Calculated properties

We ran HISS on Hf$_{Ti}$ in trigonal TiTa$_5$Al$_2$C$_4$ (P3m1) (substituted fraction x = 1/4) (remark: doubtful: the cell isn't fully relaxed) and found that its density of electronic states g(E) within roughly 0.4 eV on either side of the Fermi level is 0.206 states/eV per atom.

We ran PBEsol on Mn4Co5Cu3Al4 (P-43m) and found that its density of electronic states g(E) within roughly 0.4 eV on either side of the Fermi level is 0.658 states/eV per atom, its spin polarization P close to the Fermi level is 2.53 %, its max. atomic spin moment m$_s$ is 2.950 μ_B and its mixing enthalpy with respect to Fm$\bar{3}$m MnCo$_2$Al and Fm$\bar{3}$m MnCu$_2$Al is 38.57 meV/atom.

We ran r2SCAN+SOC on C substituting for N in ZrTiN (Pmmn) (1 in 8) and found that its density of electronic states g(E) within roughly 0.4 eV on either side of the Fermi level is 0.657 states/eV per atom.

When Sr2CaGa2Ge2 (Immm) is calculated with r2SCAN, the density of electronic states g(E) within roughly 0.4 eV on either side of the Fermi level is 0.273 states/eV per atom.

We ran SG4 on BaPt2Ga2 (I4/mmm) and found that its density of electronic states g(E) within roughly 0.4 eV on either side of the Fermi level is 0.545 states/eV per atom.

When Sc$_{Hf}$ in rhombohedral ordered Hf$_{1.5}$Zr$_{0.5}$C (R$\bar{3}$m) (substituted fraction x = 1/12) is calculated with HSE06, the density of electronic states g(E) within roughly 0.4 eV on either side of the Fermi level is 0.425 states/eV per atom.

When Vac$_{Ti}$ (q = 0) in hexagonal Hf$_3$Ti$_2$Ge$_3$ (P6$_3$/mcm) (cell size N$_{atoms}$ = 32) is calculated with r2SCAN, the density of electronic states g(E) within roughly 0.4 eV on either side of the Fermi level is 0.552 states/eV per atom.

When I$_{Cu}$ (q = 0) in triclinic CuI$_3$ (P$\bar{1}$) (cell size N$_{atoms}$ = 32) is calculated with LDA, the density of electronic states g(E) within roughly 0.4 eV on either side of the Fermi level is 0.577 states/eV per atom.

We ran r2SCAN-L on tetragonal La$_2$Pd$_4$InSi$_3$ (P$\bar{4}$m2) and found that its density of electronic states g(E) within roughly 0.4 eV on either side of the Fermi level is 0.567 states/eV per atom.

When Ag$_{Zn}$ (q = 0) (site 2 of 3) in tetragonal Ba$_2$MgAg$_3$Zn$_4$ (P$\bar{4}$m2) (cell size N$_{atoms}$ = 30) is calculated with HSE06, the density of electronic states g(E) within roughly 0.4 eV on either side of the Fermi level is 0.467 states/eV per atom.

When Nb$_{i}$ (q = 0) in orthorhombic ordered NbAs$_{0.125}$P$_{0.875}$ (Amm2) (cell size N$_{atoms}$ = 32) is calculated with HSEsol, the density of electronic states g(E) within roughly 0.4 eV on either side of the Fermi level is 0.254 states/eV per atom.

When a two-dimensional (2D) nanosheet of ZrVTe$_4$ is calculated with r2SCAN+rVV10, the density of electronic states g(E) within roughly 0.4 eV on either side of the Fermi level is 0.456 states/eV per atom, the spin polarization P close to the Fermi level is 58.39 % and the max. atomic spin moment m$_s$ is 1.824 μ_B.

We ran PBEsol on Sc$_{Sr}$ (14-fold site) in hexagonal Ba$_2$Sr$_3$InGa$_5$ (P$\bar{6}$m2) (substituted fraction x = 1/12) and found that its density of electronic states g(E) within roughly 0.4 eV on either side of the Fermi level is 0.596 states/eV per atom.

We ran MVS on Fe5B2Ga (I4/mcm) and found that its density of electronic states g(E) within roughly 0.4 eV on either side of the Fermi level is 0.432 states/eV per atom, its spin polarization P close to the Fermi level is -33.77 % and its max. atomic spin moment m$_s$ is 2.671 μ_B.

We ran HSE06 on Ti$_{Zr}$ (8-fold site) in hexagonal Zr$_5$Ir$_3$ (P6$_3$/mcm) (substituted fraction x = 1/20) and found that its density of electronic states g(E) within roughly 0.4 eV on either side of the Fermi level is 0.697 states/eV per atom.

We ran r2SCAN on Vac$_{Mg}$ (q = 0) (site 4 of 5) in tetragonal CaMg$_{14}$Hf (P4/mmm) (cell size N$_{atoms}$ = 32) and found that its density of electronic states g(E) within roughly 0.4 eV on either side of the Fermi level is 0.552 states/eV per atom.